DFT results

PBEsol run on Pb4SSeTe2 in Cm, (010) surface, 8.8 Å film finished: EA = 3.80 eV
PBEsol run on rock salt strontium polonide(001), 13.5-Å-thick slab finished: EA = 2.82 eV
MVS run on Sn4GeSe5 in I4, (110) surface, 13.1 Å film finished: EA = 3.49 eV
LDA run on Cd3HgS2Se2(11-20) in R3m, No. 160, 4.2-Å-thick slab finished: EA = 4.14 eV
rev-vdW-DF2 run on Rb4GaI5(100) in I4, No. 79, 22.5-Å-thick slab finished: EA = 2.02 eV
HISS run on CeH2P2O6 in P-3m1, No. 164, 2D sheet, 1 ML finished: EA = 4.44 eV
PBEsol run on fergusonite gadolinium orthotantalate(110) in C2/c, No. 15, 9.6-Å-thick slab finished: EA = 2.34 eV
r2SCAN+rVV10 run on KNaCdSnS4(100) in I-4, No. 82, 10.5-Å-thick slab finished: EA = 4.00 eV
vdW-DF-cx run on Mg2MnCl6, O substituting for Cl (next to 1 Mg and 2 Mn) in a sheet, 1 in 18 finished: EA = 5.85 eV
r2SCAN+D4 run on barium silicofluoride (BaSiF6) in Fm-3m, No. 225, (110) slab, 9.0-Å-thick slab finished: EA = 1.80 eV
PBEsol run on Cs3RbK2Sb2(11-20) in P3m1, No. 156, 15.4-Å-thick slab finished: EA = 2.24 eV
r2SCAN+D3(BJ) run on ordered WS1.5Te0.5 in C2/m, No. 12, 2D sheet, 2L finished: EA = 3.37 eV
r2SCAN run on Ga3NPAs in Imm2, (010) surface, 5.5 Å film finished: EA = 4.63 eV
HISS run on ordered MoS1.5Te0.5, W substituting for Mo (next to 4 S and 2 Te) in a sheet, 1 out of 12 (remark: doubtful) finished: EA = 4.73 eV
HSE06 run on ordered GeS0.5Te0.5, 2D sheet (remark: doubtful) finished: EA = 3.36 eV
PBEsol run on Li3Ba2TaN4(001) in C2/c, No. 15, 9.6-Å-thick slab finished: EA = 1.06 eV
HSE06 run on Ca2CdO3(001) in Immm, No. 71, 15.0-Å-thick slab finished: EA = 1.48 eV
PBEsol run on Cd4HgS4Te in Cm, (010) surface, 6.3 Å film finished: EA = 4.11 eV
r2SCAN+D3(BJ)-ATM run on CdGa2HfO6 in P-3m1, (11-20) surface, 5.1 Å film finished: EA = 3.47 eV
HSE06 run on Rb2MnHgCl6(10-10) in R-3, No. 148, 8.4-Å-thick slab (remark: not the ground state) finished: EA = 3.17 eV
MS0 run on Ag2ZnSiO4 in I-4, (100) surface, 4.9 Å film finished: EA = 3.64 eV
r2SCAN run on silver zinc phosphate (AgZnPO4) in I-4, No. 82, (100) slab, 5.1-Å-thick slab finished: EA = 4.33 eV
HSE06 run on Pb2CdS3(001) in Cmcm, No. 63, 8.7-Å-thick slab finished: EA = 3.15 eV
PBEsol run on Pb4GeTe5(11-20) in R-3m, No. 166, 8.9-Å-thick slab finished: EA = 4.00 eV
r2SCAN+rVV10 run on Nb3TeCl7 in P-3m1, No. 164, 2D sheet, 1 ML (remark: doubtful) finished: EA = 4.71 eV
PBEsol run on Sr2NbN3 in C2/c, (001) surface, 6.2 Å film finished: EA = 2.30 eV
PBEsol run on Pb4SnSSe4(100) in I4/m, No. 87, 9.5-Å-thick slab finished: EA = 3.79 eV
SOGGA run on CsScS2(11-20) in P63/mmc, No. 194, 3.8-Å-thick slab finished: EA = 2.13 eV
LDA run on Ga4AlP3Sb2 in Cm, (010) surface, 6.1 Å film finished: EA = 5.02 eV
PBEsol run on Sn3SeTe2(11-20) in P-3m1, No. 164, 8.7-Å-thick slab finished: EA = 4.05 eV
HSE06 run on Cs2LiSb(010) in Cmcm, No. 63, 21.8-Å-thick slab finished: EA = 2.06 eV
N12-SX run on RbNa2H3 in Immm, (100) surface, 7.6 Å film finished: EA = 1.05 eV